DFT results

r²SCAN+rVV10 predicts that rhombohedral RbRhS2 [R-3m] has a bulk modulus of 75 GPa.
r2SCAN predicts that Cu6Al19Se32 [P-4] has a bulk modulus of 48 GPa.
r²SCAN+rVV10 predicts that orthorhombic Lu2CdSe4 [Pnma] has a bulk modulus of 60 GPa.
r2SCAN predicts that tetragonal Ti7TaAu8 [P4mm] has a bulk modulus of 165 GPa.
r²SCAN+rVV10 predicts that cubic Ca3PbSe3S [Pm-3m] has a bulk modulus of 55 GPa.
r2SCAN predicts that rhombohedral Ni3CuAlSi3 [R3] has a bulk modulus of 178 GPa.
r2SCAN gives monoclinic CsAlSnO4 [P21] a bulk modulus of 33 GPa.
r2SCAN predicts that delta-Ni3Sb has a bulk modulus of 189 GPa.
r2SCAN gives orthorhombic Ti9Si12Se2S [F222] a bulk modulus of 132 GPa.
r2SCAN predicts that trigonal Ti4Ge2C3 [P-3m1] has a bulk modulus of 172 GPa.
r2SCAN gives monoclinic zinc metagermanate [C2/c] a bulk modulus of 166 GPa.
r²SCAN+rVV10 gives monoclinic ordered Ba6Ga1.5Al0.5TeO12 [Pm] a bulk modulus of 93 GPa.